DFT results

Compound; Theory; Result
tetragonal InGaP2 (100) [zincblende (110)] covered by cubic copper (110), coincidence cell 2; r²SCAN+rVV10; "minimum interfacial distance 2.23 Å; interface dipole -0.440 eV"
trigonal tin diselenide (0001) covered by hexagonal magnesium diboride (0001), coincidence cell 2; r²SCAN+rVV10; "minimum interfacial distance 2.34 Å; interface dipole -1.02 eV"
cubic barium fluoride (110) covered by hexagonal niobium diselenide (0001); r²SCAN+rVV10; "minimum interfacial distance 3.17 Å; interface dipole 0.315 eV"
Fm-3m Pt(111) on Fm-3m Rb2Te(111); r²SCAN+rVV10; "minimum interfacial distance 2.61 Å; interface dipole 4.34 eV"
tin selenide (010) [Cmcm] covered by cubic copper (111); r²SCAN+rVV10; "minimum interfacial distance 2.66 Å; interface dipole 0.817 eV"
hexagonal zinc oxide (11-20) covered by tetragonal yttrium disilicide (101); r²SCAN+rVV10; "minimum interfacial distance 1.67 Å; interface dipole -0.886 eV"
orthorhombic magnesium orthosilicate (100) covered by cubic holmium monotelluride (100); r²SCAN+rVV10; "minimum interfacial distance 2.29 Å; interface dipole 1.12 eV"
hexagonal SrIn2P2 (0001) covered by tungsten (110) [Im-3m]; r²SCAN+rVV10; "minimum interfacial distance 2.74 Å; interface dipole 0.377 eV"
cubic silicon (111) covered by orthorhombic LiC (101), coincidence cell 2; r²SCAN+rVV10; minimum interfacial distance 1.84 Å
tetragonal neodymium oxybromide (001) covered by cubic hafnium carbide (100); r²SCAN+rVV10; "minimum interfacial distance 3.37 Å; interface dipole 0.371 eV"
silica (100) [P41212] covered by orthorhombic barium magnesium fluoride (010); r²SCAN+rVV10; minimum interfacial distance 1.60 Å
trigonal silica (10-10) covered by trigonal SrMg2Bi2 (0001); r²SCAN+rVV10; minimum interfacial distance 1.86 Å
monoclinic Bi2Se3O10 (11-1) covered by cubic titanium nitride (100); r²SCAN+rVV10; "minimum interfacial distance 2.05 Å; interface dipole -1.05 eV"
monoclinic SrGa4O7 (100) covered by hexagonal erbium (10-10); r²SCAN+rVV10; "minimum interfacial distance 2.06 Å; interface dipole -2.06 eV"
cubic carbon (100) covered by cubic Mo3Ge (100); r²SCAN+rVV10; "minimum interfacial distance 2.32 Å; interface dipole -0.777 eV"
tetragonal yttrium pyrogermanate (001) covered by cubic gold (100); r²SCAN+rVV10; minimum interfacial distance 2.27 Å